Simulation summary

| Crystal | Case | Theory | Remark | Result |
|---|---|---|---|---|
| (CH3)3CN* release from Mo((CH3)3CN)2(N(CH3)2)2* to form Mo((CH3)3CN)(N(CH3)2)2* on Mo(321) bearing a coadsorbed Si layer of 5.4 atoms per nm² | supercell area of 1.67 nm² | optB88-vdW//rev-vdW-DF2 | the same calculation in rev-vdW-DF2 missed its lab check on clean surfaces' barriers; the clean surface's value is doubtful | ETS(covered) − ETS(clean), both relative to the gas phase 2.26 eV |
| V_O + 2F defect close to the β-Ga2O3(-201)/amorphous Al2O3 interface | d_int = 0.7 Å (in a-Al2O3, from interface #2) | HSE06 | one site in one model; includes a wider rearrangement of the stack; not checked against measurements | total binding energy with respect to 2 isolated F atoms (positive = stable), with the charge state held at +1 8.34 eV; total binding energy with respect to 2 isolated F atoms (positive = stable), with the charge state held at 0 11.05 eV; binding energy (positive if bound) relative to 2 free F atoms (Fermi level at the CBM of β-Ga2O3) 11.05 eV |